| crystal | case | theory | remark | ⁷¹Ga quadrupolar coupling constant C_Q [MHz] |
|---|---|---|---|---|
| amorphous InGaZnO₄ (a-InGaZnO₄) | Ga atom (bonded to 5 O; 3.84 Å from the defect) at an O vacancy (charge +2; the missing O was bonded to 2 In and 1 Zn; nearest metals Zn at 2.0 Å, In at 2.1 Å, In at 2.3 Å, Zn at 2.7 Å and Zn at 3.1 Å) | LAK on r2SCAN geometries | such values missed their lab check; a learned potential made the glass; the sign means little, as η is near 1 | 18.7 |